Simulation summary

We ran rVV10 on FeNiI4 (space group P21/m) and found that its maximum local spin moment is 3.416 μ_B. We ran mBJ on a neutral aluminum vacancy defect (Vac_{Al}) in wurtzite AlP (36-atom cell) and found that its maximum local spin moment is 0.344 μ_B. When FeNi₃O₄ (space group Pm3̄m) is calculated with GGA-PBE (remark: not the ground state), the maximum local spin moment is 3.816 μ_B and the FeO–NiO mixing energy (Fm3̄m endmembers as reference) is 4.672 meV atom⁻¹. We ran GGA-PBEsol on SbNi₂AlO₆ (space group R3) and found that its maximum local spin moment is 1.497 μ_B. When nitrogen-site carbon (C_{N}) in H₄NF (space group P6₃mc) (1 in 6) is calculated with LDA (remark: doubtful), the maximum local spin moment is 0.153 μ_B. We ran GGA-PBE on hafnium-site vanadium in Li₂HfWO₆ (space group R3) (1 in 4) and found that its maximum local spin moment is 0.847 μ_B. When the (010) face of Mn₂V₂O₇ (space group C2/m) (12.8 Å film) is calculated with LDA, the maximum local spin moment is 4.009 μ_B. We ran GGA-PBE on Co₂AlO₄ (space group Imma) and found that its maximum local spin moment is 2.443 μ_B.